With r2SCAN on r2SCAN+rVV10 geometries, we obtain for an N atom (in C6H18N3Sn; bonded to 2 C and Sn, and to Si of the surface; N-C 1.48 to 1.49 Å, N-Sn 2.39 Å, N-surface Si 1.86 Å) of reacted Sn(NMe2)4 (split into C6H18N3Sn (on Ni and Si) and C2H6N (on Si)) on clean NiSi(010) (Pnma setting, b the shortest axis) (surface coverage 0.44 nm⁻²) (remark: the thin slab distorts; the surface is metastable, as it has a lower form; other products may be lower) a Bader charge of N (ground state) of -1.46 e, a Bader charge of N (with the core hole, counting its charge) of -1.31 e and an adsorbate's gain of Bader electrons with the core hole (which overstates the charge transfer) of 0.50.
Calculations on the band of the antisymmetric C-H stretch of CH2 bonded to C and N (the lower in wavenumber of 2 such; one mode per cell) at the reacting site before the step (O)2Hf(NEtMe)2* + H2O → (O)2Hf(NEtMe)(OH)* + HNEtMe (earlier: Hf(NEtMe)4 binds at O-H and loses NEtMe as HNEtMe, then the grafted group loses NEtMe as HNEtMe to another O-H) on amorphous SiO2 with 4.1 OH per nm² (1.5 nm² cell) with r2SCAN+rVV10 (remark: not checked against measurements; one small patch, and a learned potential made the glass) yield an infrared intensity (per cell, field normal to the surface) of 1.0 km/mol.
With hybrid DFT (HSE06), we obtain for Ge<sub>Al</sub>-Ga<sub>Al</sub> in AlN (aluminum nitride) (charge 0, spin 1/2, about Cs symmetry, nucleus: Al with 4 N at 1.86 to 1.89 Å, 3.19 Å from the atom with the most spin) (remark: this charge is never the stable one; the isotropic part lacks core polarization) an isotropic ²⁷Al hyperfine coupling a of 21.5 MHz and an axial ²⁷Al hyperfine coupling b (A∥ = a + 2b) of 2.09 MHz.
With r2SCAN+rVV10, we obtain for the reaction Al-O + NH3 → Al-NH2 + H-O of one molecule with one Al-O bond in amorphous LaAlO3 (at one 1.81 Å bond picked as typical, with the attacked Al bonded to 4 O, and the leaving O to 2 Al and 2 La at angles of 94°, 97° and 158° to the bond) (remark: a learned potential made the glass; the attacked bond doesn't fully break) a calculated gap of the cell at Γ (at the transition state) of 3.87 eV.
With hybrid DFT (HSE06), we obtain for Cl<sub>O</sub>-Be<sub>Ga</sub> in β-gallium oxide (C2/m) (minimum-energy configuration at every charge state) (remark: the supercell may bias an open shell's anisotropy; a charge isn't stable at this strain; not checked against measurements) a transition level above the valence band top at -2% biaxial strain in the (001) plane (+1/0) of 0.387 eV.
Calculations on beryllium-doped ZnO, hexagonal BN-like polymorph with planarity enforced, 8.33% cation-site doping (lattice-matched in plane to wurtzite (0001), biaxially strained by -1%, one SQS supercell (Zn<sub>44</sub>Be<sub>4</sub>O<sub>48</sub>)) with DFT (LDA) (remark: the same calculation in HSE06 missed its lab check) yield a calculated band gap (counting any defect levels) of 1.23 eV.
Calculations on V<sub>O</sub>-P<sub>Ge</sub> in alpha-quartz germanium dioxide (P3<sub>1</sub>21) (charge -1, C1 symmetry, local vibrational mode: the 7th highest of 7, in a phonon gap) with DFT (r2SCAN) yield a share of the mode's kinetic energy (on an O 1.59 Å from the defect's P) of 0.27, a share of the mode's kinetic energy (on an O 1.48 Å from the defect's P) of 0.14, a share of the mode's kinetic energy (on the defect's P) of 0.13, a share of the mode's kinetic energy (on a nearby Ge, the higher in share of 2 such) of 0.08, a share of the mode's kinetic energy (on an O 1.55 Å from the defect's P) of 0.07 and a share of the mode's kinetic energy (on an O 1.58 Å from the defect's P) of 0.06.
With RPBE//rev-vdW-DF2, we obtain for the surface reaction Al(CH3)3* + RuCl4* ⟶ Al(CH3)3Cl* + RuCl3* on the Al/Ru-terminated RuAl(110) slab (remark: this method puts whole depositions too far uphill) a reaction energy (each species adsorbed separately) of 1.22 eV.
With RPBE//rev-vdW-DF2, we obtain for the reaction CoO(tmeda)* → CoO* + tmeda* on Co(0001) (tmeda: tetramethylethylenediamine) (remark: this method puts whole depositions too far uphill) a reaction energy (each species adsorbed separately) of 1.56 eV.
Calculations on Zr dissolved in IrO<sub>2</sub> (iridium oxide) (P4<sub>2</sub>/mnm) (chemical potentials bounded by the elemental phases or spontaneous vacancy formation, competing compounds not considered) with DFT (r2SCAN) (remark: this method missed its lab check; this route is in doubt) yield an equilibrium activation energy of diffusion by Ir vacancies, from its most stable site (Ir-rich) of 8.61 eV and an equilibrium activation energy of diffusion by Ir vacancies, from its most stable site (O-rich) of 5.75 eV.
Calculations on an F atom (in C4F5; bonded to C; F-C 1.36 Å) of reacted hexafluorobutadiene (split into C4F5 (on O) and F (on Hf)) on aminated (001)-oriented monoclinic HfO<sub>2</sub> with surface densities of 3.8 nm⁻² for bridging NH<sub>2</sub> and 3.8 nm⁻² for bridging OH (surface coverage 0.95 nm⁻²) with HSE06 ΔSCF on r2SCAN+rVV10 geometries (remark: its lab check passed, but had no case like this; the surface is metastable, as it has a lower form; other products may be lower; less sure, as electrons probably drifted into a level that the hole pulls down) yield a core-level F 1s binding energy (from the vacuum level of the adsorbate-free surface, calibrated to one measured line) of 691.73 eV.
Calculations on the surface reaction TiO* → Ti* + O* on the N/Ti-terminated TiN(100) surface with harmonic transition-state theory on RPBE//rev-vdW-DF2 yield a log10 of the forward rate constant in s⁻¹ (200 °C) of -10.1, a log10 of the forward rate constant in s⁻¹ (300 °C) of -6.1, a log10 of the forward rate constant in s⁻¹ (400 °C) of -3.3 and a log10 of the backward rate constant in s⁻¹ (300 °C, per site at unit coverages) of 11.6.
Calculations on a free-standing (011) slab of polar orthorhombic (Pca21) Hf<sub>0.5</sub>Zr<sub>0.5</sub>O<sub>2</sub> with 12 cation layers (P ∥ c, alternating Hf/Zr planes, 3 H<sub>2</sub>O(ads) per face and 1 H⁺ moved (P+ face → P− face) per 37 Å²) with r2SCAN+rVV10 (remark: not checked against measurements) yield a mean bond length of O bound to 2 cations (at the polarization's positive face) of 2.01 Å and a mean Bader charge of O bound to 2 cations (at the polarization's positive face) of -1.28 e.
Calculations on the oxygen vacancy with an added hydrogen atom near the interface of SiO<sub>2</sub> deposited on the polar faces of GaN (amorphous SiO<sub>2</sub> on GaN(0001) (Ga face), interface no. 1, 2.5 Å from the interface into the SiO<sub>2</sub>) with HISS (remark: one site in one model; the passivant doesn't stay bonded at the defect; the defect moves or rebonds away from this site; the same calculation in HSE06 missed its lab check) yield a transition level above valence band of GaN (+3/+1) of 1.90 eV.
With ωB97X-D3(BJ), we obtain for the product complex of the gas-phase protolysis Ta(N(CH3)2)5 + CH3OH → Ta(N(CH3)2)4(CH3O) + HN(CH3)2 (singlet) a Ta-N distance (bond that the reaction breaks) of 2.45 Å, a Ta-N Mayer bond order (bond that the reaction breaks) of 0.32, a H-O distance (bond that the reaction breaks) of 2.15 Å, a H-O Mayer bond order (bond that the reaction breaks) of 0.00, a Ta-O distance (bond that the reaction forms) of 1.99 Å and a Ta-O Mayer bond order (bond that the reaction forms) of 0.92.
Calculations on a neutral Sb atom on N's site in clean AlN(0001) slab with Al adatoms in 2×2 periodicity (slab area 1.00 nm² per cell) with r2SCAN+rVV10 (remark: includes a rearrangement of the surface) yield a mean length of the Sb atom's bonds to the host (in the second atomic layer) of 2.68 Å and a mean length of the Sb atom's bonds to the host (in the fourth atomic layer) of 2.46 Å.